First-principles data

Crystal & System & Functional & Remark & Preferred charge state for a Fermi level at the valence band top of amorphous Al$_{2}$O$_{3}$ [e] & Thermodynamically stable charge state for E$_{F}$ at the a-Al$_{2}$O$_{3}$ CBM [e] \\
\hline
oxygen vacancy (V_O) close to the interface between amorphous Al$_{2}$O$_{3}$ and amorphous SiO$_{2}$ & at a depth of 4.7 Å in amorphous SiO$_{2}$ from interface 1, 2-fold coordinated by Si & HISS & one site in one model; shallow levels aren't counted & 2 & 0.00 \\